Within DFT-PBE, Mn2CuAu3Al2 [Pn-3m, #224] is found to have a highest magnetic moment on any atom of 3.72 Bohr magnetons, a volume magnetization μ0M of 0.71 T, an absolute value of the spin polarization at EF of 35 % and an energy by which FM order is favored over the best competing order of 16 meV per magnetic atom. YB2C2 [P4/mbm, #127] was studied in DFT-PBE, where its volume per atom equals 10.2 Å^3/atom. La3Bi5O8Te4 [Cm, #8] was studied in r²SCAN with spin-orbit coupling, where its valence-band-edge spin splitting calculated with r²SCAN equals 36 meV, its conduction-band-edge spin splitting calculated with r²SCAN equals 124 meV, its Rashba parameter at the conduction band minimum (r2SCAN) equals 0.60 eV Å and its r2SCAN VBM valley splitting equals 36 meV. MgIn2Se4 [I-42m, #121] was studied in r²SCAN+rVV10, where its energy relative to competing phases equals 13 meV/atom. Ag3F8 [P-1, #2] was studied in DFT (r2SCAN), where its crystal density equals 4.75 g/cm3. Within HSEsol, ThTe2Se [P21/m] is found to have a formation energy from the elements of -1.34 eV per atom. Within hybrid DFT (HSE06), Sr2Hf2Ta2O11 [P2_1/c, #14] is found to have a calculated energy gap of 5.25 eV. ZnAl3TiN5 [P3m1, #156] was studied in hybrid DFT (HSE06), where its energy relative to competing phases equals 37 meV/atom.